Calculated properties

uncovered (111) face of rhodium, surface Rh atom (bonded to 9 Rh, and to Cl of the adsorbate; level with the adsorbate-free surface's top heavy atom; one of 5 alike) beside the adsorbed product of the step MoOCl4 → MoOCl3* + Cl*, θ = 1.01 nm⁻²
functional: r2SCAN+rVV10
remark: the product may have lower forms
shortest Rh-Rh bond distance: 2.62 angstrom
longest Rh–Rh bond length: 2.76 angstrom
Rh–Cl bond length to the adsorbate: 2.45 angstrom